Task: estimate the r²SCAN with HSE06's shift result for Sn–Al–Mg–O glass (22.5 at.% Sn, 7.7 at.% Al, 6.6 at.% Mg and 63.2 at.% O) (remark: a learned potential made the glass).
Answer: theoretical E_Tauc 2.794 eV and optical constant n at 633 nm 1.955

Q: What does r²SCAN with HSE06's shift give for GeAsTeSe glass (atomic ratio Ge:As:Te:Se = 24:31:8:37) (remark: a learned potential made the glass; this method failed a lab check: Tauc gap, between like materials)?
A: The theoretical E_Tauc is 0.985 eV.

Task: estimate the r²SCAN with HSE06's shift result for GeAsS glass (atomic ratio Ge:As:S = 26:39:35) (remark: a learned potential made the glass; this method failed a lab check: Tauc gap, between like materials).
Answer: theoretical E_Tauc 1.294 eV

Task: estimate the r²SCAN with HSE06's shift result for Ti–Te–O glass (19 at.% Ti, 14.3 at.% Te and 66.7 at.% O) (remark: a learned potential made the glass).
Answer: theoretical E_Tauc 3.611 eV and optical constant n at 633 nm 2.301

Q: What does r²SCAN with HSE06's shift give for GeTeSe glass (atomic ratio Ge:Te:Se = 49:33:18) (remark: a learned potential made the glass; this method failed a lab check: Tauc gap, between like materials)?
A: The theoretical E_Tauc is 0.487 eV.

Task: estimate the r²SCAN with HSE06's shift result for GeAsTeSe glass (atomic ratio Ge:As:Te:Se = 17:13:27:43) (remark: a learned potential made the glass; this method failed a lab check: Tauc gap, between like materials).
Answer: theoretical E_Tauc 1.123 eV

Task: estimate the r²SCAN with HSE06's shift result for GeAsSe glass (atomic ratio Ge:As:Se = 5:27:68) (remark: a learned potential made the glass; this method failed a lab check: Tauc gap, between like materials).
Answer: theoretical E_Tauc 1.630 eV

Q: What does r²SCAN with HSE06's shift give for amorphous Si12Te82Se6 (remark: a learned potential made the glass; this method failed a lab check: Tauc gap, between like materials)?
A: The theoretical E_Tauc is 0.646 eV.

Task: estimate the r²SCAN with HSE06's shift result for AsTeS glass (atomic ratio As:Te:S = 19:8:73) (remark: a learned potential made the glass; this method failed a lab check: Tauc gap, between like materials).
Answer: theoretical E_Tauc 1.717 eV

Q: What does r²SCAN with HSE06's shift give for GeTeSe glass (atomic ratio Ge:Te:Se = 29:61:10) (remark: a learned potential made the glass; this method failed a lab check: Tauc gap, between like materials)?
A: The theoretical E_Tauc is 0.702 eV.

Task: estimate the r²SCAN with HSE06's shift result for Hf–Al–O glass (19.2 at.% Hf, 17 at.% Al and 63.8 at.% O) (remark: a learned potential made the glass).
Answer: theoretical E_Tauc 5.821 eV and optical constant n at 633 nm 1.919

Task: estimate the r²SCAN with HSE06's shift result for Si–Sr–O–N glass (30.2 at.% Si, 14.2 at.% Sr, 17.8 at.% O and 37.8 at.% N) (remark: a learned potential made the glass).
Answer: theoretical E_Tauc 4.337 eV and optical constant n at 633 nm 1.905

Task: estimate the r²SCAN with HSE06's shift result for amorphous Si49Al25B14Ti12 oxide (remark: a learned potential made the glass).
Answer: theoretical E_Tauc 4.683 eV and optical constant n at 633 nm 1.594

Task: estimate the r²SCAN with HSE06's shift result for In–Al–O glass (24 at.% In, 16 at.% Al and 60 at.% O) (remark: a learned potential made the glass).
Answer: theoretical E_Tauc 2.805 eV and optical constant n at 633 nm 1.933

Task: estimate the r²SCAN with HSE06's shift result for Sn–Mg–Zr–Zn–O glass (16 at.% Sn, 11.5 at.% Mg, 7.6 at.% Zr, 3.1 at.% Zn and 61.8 at.% O) (remark: a learned potential made the glass).
Answer: theoretical E_Tauc 3.493 eV and optical constant n at 633 nm 1.987

Q: What does r²SCAN with HSE06's shift give for Ge–Si–Bi–O glass (24.5 at.% Ge, 5.1 at.% Si, 4.4 at.% Bi and 65.9 at.% O) (remark: a learned potential made the glass)?
A: The theoretical E_Tauc is 4.842 eV and the optical constant n at 633 nm is 1.651.

Task: estimate the r²SCAN with HSE06's shift result for GeSbSe glass (atomic ratio Ge:Sb:Se = 19:25:56) (remark: a learned potential made the glass; this method failed a lab check: Tauc gap, between like materials).
Answer: theoretical E_Tauc 1.227 eV

Task: estimate the r²SCAN with HSE06's shift result for amorphous Si77Ge23 oxide (remark: a learned potential made the glass).
Answer: theoretical E_Tauc 5.857 eV and optical constant n at 633 nm 1.499

Task: estimate the r²SCAN with HSE06's shift result for Hf–Si–Zr–O glass (21.7 at.% Hf, 10 at.% Si, 1.7 at.% Zr and 66.7 at.% O) (remark: a learned potential made the glass).
Answer: theoretical E_Tauc 5.606 eV and optical constant n at 633 nm 1.928

Q: What does r²SCAN with HSE06's shift give for amorphous Zr65Hf14Mg13Ta8 oxide (remark: a learned potential made the glass)?
A: The theoretical E_Tauc is 5.150 eV and the optical constant n at 633 nm is 2.124.

Task: estimate the r²SCAN with HSE06's shift result for Hf–Sc–Zr–O–N glass (19.2 at.% Hf, 11.7 at.% Sc, 6.8 at.% Zr, 48 at.% O and 14.3 at.% N) (remark: a learned potential made the glass).
Answer: theoretical E_Tauc 3.737 eV and optical constant n at 633 nm 2.290

Task: estimate the r²SCAN with HSE06's shift result for Al–Hf–Sr–Y–O glass (15.5 at.% Al, 9.9 at.% Hf, 8.3 at.% Sr, 6 at.% Y and 60.3 at.% O) (remark: a learned potential made the glass).
Answer: theoretical E_Tauc 5.621 eV and optical constant n at 633 nm 1.845

Q: What does r²SCAN with HSE06's shift give for GeAsTe glass (atomic ratio Ge:As:Te = 32:13:55) (remark: a learned potential made the glass; this method failed a lab check: Tauc gap, between like materials)?
A: The theoretical E_Tauc is 0.458 eV.

Q: What does r²SCAN with HSE06's shift give for Si–Li–O glass (27 at.% Si, 12.7 at.% Li and 60.3 at.% O) (remark: a learned potential made the glass)?
A: The theoretical E_Tauc is 6.808 eV and the optical constant n at 633 nm is 1.516.

Task: estimate the r²SCAN with HSE06's shift result for Hf–Ta–La–O glass (25.9 at.% Hf, 5.2 at.% Ta, 1.6 at.% La and 67.3 at.% O) (remark: a learned potential made the glass).
Answer: theoretical E_Tauc 5.187 eV and optical constant n at 633 nm 2.112

Q: What does r²SCAN with HSE06's shift give for Hf–Al–O glass (26.7 at.% Hf, 8 at.% Al and 65.3 at.% O) (remark: a learned potential made the glass)?
A: The theoretical E_Tauc is 5.549 eV and the optical constant n at 633 nm is 2.021.

Q: What does r²SCAN with HSE06's shift give for B–Si–O glass (22.6 at.% B, 14.5 at.% Si and 62.9 at.% O) (remark: a learned potential made the glass)?
A: The theoretical E_Tauc is 8.096 eV and the optical constant n at 633 nm is 1.454.

Q: What does r²SCAN with HSE06's shift give for Si–Mg–Ca–O–N glass (24.1 at.% Si, 14.1 at.% Mg, 3.3 at.% Ca, 44.5 at.% O and 14 at.% N) (remark: a learned potential made the glass)?
A: The theoretical E_Tauc is 5.391 eV and the optical constant n at 633 nm is 1.687.

Task: estimate the r²SCAN with HSE06's shift result for amorphous Hf56La44 oxide (remark: a learned potential made the glass).
Answer: theoretical E_Tauc 5.411 eV and optical constant n at 633 nm 2.062

Task: estimate the r²SCAN with HSE06's shift result for amorphous Hf66Ta34 oxide (remark: a learned potential made the glass).
Answer: theoretical E_Tauc 4.853 eV and optical constant n at 633 nm 2.111

Task: estimate the r²SCAN with HSE06's shift result for Hf–Ta–O glass (16 at.% Hf, 14.8 at.% Ta and 69.1 at.% O) (remark: a learned potential made the glass).
Answer: theoretical E_Tauc 4.702 eV and optical constant n at 633 nm 2.143

Q: What does r²SCAN with HSE06's shift give for amorphous Si74Al19Sr7 oxynitride with 43% N (remark: a learned potential made the glass)?
A: The theoretical E_Tauc is 5.010 eV and the optical constant n at 633 nm is 1.766.